Calculated properties

| Formula | Space group | Method | Mean atomic volume [Å³ per atom] |
|---|---|---|---|
| Th6RuSi2 | I4/mcm | r2SCAN meta-GGA | 26.4 |
| Zr6NiSi2 | I4/m | r2SCAN meta-GGA | 19.1 |
| Mn5Fe2O8 | I-4m2 | r2SCAN+U | 13.4 |
| Fe2O2(CO3) | Imm2 | DFT (PBE) | 11.3 |
| KBaTaSe4 | P21/m | DFT (PBE) | 35.0 |
| ordered BeSe0.5S0.5 | I-42d | HSE06 hybrid DFT | 15.6 |
| P2S8 | Cc | r2SCAN+D4 | 24.4 |
| CaVP2Se6 | P2/c | r2SCAN+rVV10 | 24.8 |